GGA-PBEsol run on Hf1 O8 V3 (space group Pmmm, #47), substitutional In impurity at the vanadium site (In_{V}) (site 1 of 3), 1 out of 9 finished: substitution energy = 2.55 eV
HSE run on Sr3Ta2TiO9 (space group P-3m1), neutral Sr vacancy (site 2 of 2), 30-atom cell finished: DOS within ~0.4 eV of EF = 0.188 states/eV per atom
HSE run on Ag2 Ge1 Hg1 S2 Te2 (space group Fmm2, #42) finished: DOS within ~0.4 eV of EF = 0.028 states/eV per atom
r2SCAN+SOC run on Pt2PdAl (space group Fmmm), Sn substituting for Al, 1 in 8 finished: DOS within ~0.4 eV of EF = 0.532 states/eV per atom
r2SCAN+SOC run on Au1 Bi2 La1 (space group P4/nmm, #129) finished: DOS within ~0.4 eV of EF = 0.339 states/eV per atom
vdW-DF-C09 run on Hg1 S2 Se1 Zn2 (space group R3m, #160), neutral S-site vacancy (VS) (next to 1 Hg and 3 Zn), pure-element reservoirs, 24-atom supercell (remark: doubtful: it includes the strain energy of another functional's geometry) finished: E_form = 2.88 eV
PET-OMat-S (machine-learned potential) run on Au1 Bi2 Cs3 Rb2 (space group R-3m, #166) finished: B0 = 11 GPa
BLYP run on ordered Mg0.2Cd0.4Zn0.4Se (11-20) surface (space group R3m, #160), 8.3 Å thick film (remark: doubtful: it includes the strain energy of another functional's geometry) finished: γ_surf = 0.24 J/m^2
HSE run on C4 Mo1 Ti1 Zr2 (space group R3m, #160) finished: DOS within ~0.4 eV of EF = 0.191 states/eV per atom
PET-OMAD-S (machine-learned potential) run on Au1 Ni1 Te4 (space group P2/m, #10), neutral interstitial H atom (H_{i}), pure-element reservoirs, 24-atom supercell finished: E_form = 0.50 eV
TM run on CaAl2O4 (space group P21/m), Rh substituting for Ca, 1 in 4 (remark: doubtful: it includes the strain energy of another functional's geometry) finished: substitution energy = 7.55 eV
HSE run on Br4 Ge1 Sr1 (space group C2, #5) finished: computed widest DOS gap near the Fermi level EF = 3.857 eV, computed E_gap (HOMO-LUMO) = 3.857 eV
r2SCAN+SOC run on Ag1 Au1 Ba1 Mg2 (100) surface (space group I4mm, #107), 4.5 Å thick film (remark: doubtful) finished: DOS within ~0.2 eV of EF = 0.504 states/eV per atom
r²SCAN run on Ag2 B1 S4 Sb1 (space group Pmn2_1, #31), neutral antisite S on the Sb sublattice (SSb), 32 atoms per supercell finished: average outward breathing displacement of the defect's nearest neighbours = 0.123 angstrom, max. displacement of host atoms = 1.252 angstrom
r2SCAN+D3(BJ) run on S4 Sb6 Se2 Te3 (space group Cm, #8), isolated sheet, 2 layers thick finished: electron effective mass m* = 0.14 m₀
r2SCAN+SOC run on Pt3Ge2 (space group Cmcm), Ta substituting for Ge (7-fold site), 1 in 12 (remark: doubtful: it includes the strain energy of another functional's geometry) finished: substitution energy = 0.34 eV